Simulation summary

| crystal | space group | system | theory | σ_true (tension, ε = 15%) [GPa] | σ_true (tension, ε = 17.5%) [GPa] | σ_true (tension, ε = 20%) [GPa] | σ_true (tension, ε = 22.5%) [GPa] | σ_true (tension, ε = 23.6%) [GPa] | σ_true (tension, ε = 25%) [GPa] |
|---|---|---|---|---|---|---|---|---|---|
| Ge | Fd-3m | under a constant hydrostatic pressure of 4 GPa, in tension along [100], other stresses relaxed, stress and strain counted from the hydrostatic state | RPBE | 12.5 | 13.8 | 14.9 | 15.6 | 15.7 | 15.6 |